compound & symmetry & method & incompressibility [GPa] \\
\hline
CuNi$_{9}$O$_{10}$ & P-1, no. 2 & r2SCAN+U & 209 \\